DFT results

Bi-doped Σ11 (332)[1-10] symmetric tilt grain boundary in fcc Cu, substituting on the most compressed Cu site, one solute atom per 1.20 nm²
functional: r²SCAN
remark: this method missed its lab check
segregation energy from a substitutional site in bulk Cu (negative if bound): -0.15 eV

Ar-doped Cu(111)/bcc Ta(110) coincidence interface, substituting on the most open Cu site, one solute atom per 0.78 nm², matched at 14:10 surface cells, rotated by 10.2°, Ta strained by 3.1% and -2.7%
functional: r²SCAN
remark: not checked against measurements; an idealized interface, with no sites tried inside the Ta
segregation energy from a substitutional site in bulk Cu (negative if bound): -0.03 eV